* BaZnIn4 [Cmcm], (110) surface, 13.5 Å film: LDA work function Φ 2.96 eV
* monoclinic Ca-Pd-Ga compound Ca2Pd2Ga (010) [C2/c], film 11.3 angstroms in thickness: r2SCAN+D3(BJ) work function Φ 3.27 eV
* rhombohedral W-Mo compound W5Mo3 (10-10) [R32], film 6.1 angstroms in thickness: HISS work function Φ 4.51 eV
* tetragonal zirconium gold germanide Zr4AuGe (101) [P4/mcc], film 8.4 angstroms in thickness: PBEsol work function Φ 3.71 eV
* orthorhombic strontium tin sulfide SrSnS2 (100) [Pmn2_1], film 6.2 angstroms in thickness: HLE17 work function Φ 4.08 eV
* hexagonal lanthanum nickel germanide LaNiGe (11-20) [P6_3/mmc], film 8.2 angstroms in thickness: PBEsol work function Φ 3.83 eV
* tetragonal Fe-Pt-Zn compound FePt5Zn4 (110) [P4/mmm], film 6.0 angstroms in thickness: r2SCAN work function Φ 4.83 eV
* orthorhombic Ir-Cu-Al compound IrCuAl2 (110) [Cmme], film 8.6 angstroms in thickness: PBEsol work function Φ 4.78 eV
* tetragonal Sr-Ca compound Sr8Ca (001) [I4/mmm], film 8.8 angstroms in thickness: BLYP work function Φ 0.62 eV
* orthorhombic Ti-Cu compound TiCu3 (100) [Pmmn], film 8.5 angstroms in thickness: PBEsol work function Φ 4.64 eV
* tetragonal Au-Al compound Au4Al3 (110) [I4/mmm], film 4.9 angstroms in thickness: r2SCAN work function Φ 4.73 eV
* hexagonal Y-Au-In compound YAu2In (11-20) [P6_3/mmc], film 9.4 angstroms in thickness: r2SCAN work function Φ 4.09 eV
* rhombohedral vanadium carbide V3C2 (0001) [R-3c], film 9.1 angstroms in thickness: rMS-RPBEl work function Φ 4.95 eV
* tetragonal Y-Ru-Pt compound Y4RuPt3 (110) [P4/mmm], film 9.7 angstroms in thickness: optPBE-vdW work function Φ 3.60 eV
* monoclinic Zr6C5O (010) [C2/m], film 9.9 angstroms in thickness: PBEsol work function Φ 3.61 eV
* tetragonal niobium oxide Nb4O5 (001) [P4_2/nmc], film 7.2 angstroms in thickness: HSE06 (remark: doubtful) work function Φ 4.15 eV
* Au-Sn compound Au3Sn4, (100) slab, film thickness ~8 Å, plane indexed on the ordered lattice: HSE06 work function Φ 4.36 eV
* titanium telluride TiTe4, (110) slab, ~14 Å thick, outermost Te replaced by Se: LDA work function Φ 4.79 eV
* monoclinic Mg-Ir-Zn compound Mg2IrZn2 (100) [C2/c], film 9.1 angstroms in thickness: r2SCAN+D3(BJ) work function Φ 2.69 eV
* ZrAuIn, (10-10) film, about 12 Å thick (on the ordered crystal's own axes): r2SCAN work function Φ 4.04 eV
* orthorhombic tantalum niobium manganese boride TaNbMnB4 (010) [Imm2], film 8.0 angstroms in thickness: HSE06 (remark: doubtful) work function Φ 4.73 eV
* tetragonal Sc-Ta-Fe compound ScTa4Fe5 (110) [P4/mmm], film 4.3 angstroms in thickness: PBEsol work function Φ 4.31 eV
* AuCu3-type YTl3 [Pm-3m], (111) surface, 8.1 Å film: r2SCAN work function Φ 3.79 eV
* Mg4PtCu [I422], (100) surface, 6.4 Å film: optB88-vdW work function Φ 3.44 eV